First-principles data

r²SCAN run on SnCo3MnV (space group P3m1, No. 156) finished: net magnetization = 1.17 μ_B/atom
PBEsol run on YPaIr2Ge4 (space group Immm) finished: net magnetization = 0.00 μ_B/atom
r²SCAN run on Cd5NiLu (space group C2/m, No. 12) finished: net magnetization = 0.00 μ_B/atom
PBE run on In3Na (space group Pm-3m, No. 221) finished: net magnetization = 0.00 μ_B/atom
r²SCAN run on BaGe5 (space group Imma, No. 74) finished: net magnetization = 0.00 μ_B/atom
r²SCAN run on Ac2BiI (space group R-3m) finished: net magnetization = 0.00 μ_B/atom
r²SCAN run on LaNa3S3 (space group I4_132, No. 214) finished: net magnetization = 0.00 μ_B/atom
r²SCAN+rVV10 run on Ti4AgS8 (space group P2/m, No. 10) finished: net magnetization = 0.00 μ_B/atom
r²SCAN run on In2Tl2Te3 (space group R-3m, No. 166) finished: net magnetization = 0.00 μ_B/atom
r²SCAN+rVV10 run on PdCaSb (space group Pnma, No. 62) finished: net magnetization = 0.00 μ_B/atom
r²SCAN run on GdOsH4 (space group C2221) (remark: the magnetic order is undecided) finished: net magnetization = 1.18 μ_B/atom
r²SCAN+rVV10 run on SiNBr (space group Pca2_1, No. 29) finished: net magnetization = 0.00 μ_B/atom
r²SCAN+rVV10 run on CaYTe2 (space group P4/mmm) finished: net magnetization = 0.00 μ_B/atom
r²SCAN run on SnAuLa (space group P-6m2, No. 187) finished: net magnetization = 0.00 μ_B/atom
r²SCAN+rVV10 run on La2Si3B (space group Imm2, No. 44) finished: net magnetization = 0.00 μ_B/atom
r²SCAN run on Al2V6H3 (space group R32, No. 155) finished: net magnetization = 0.00 μ_B/atom